## amorphous SiO2 with 4.1 Si-CH3 per nm², surface C atom (bonded to 3 H, and to C of the adsorbate; 1.2 Å below the adsorbate-free surface's top heavy atom) beside reacted tBuCOOH (turned into C6H13O2 (with CH3 from the slab, on Si)), coverage 0.69 per nm²
r2SCAN ΔSCF on r2SCAN+rVV10 geometries results
remark: its lab check passed, but had no case like this; one small patch, and a learned potential made the glass; other products may be lower
C 1s core-level binding energy (CLBE, from the surface's pre-adsorption vacuum level, aligned to one measured peak): 289.40 eV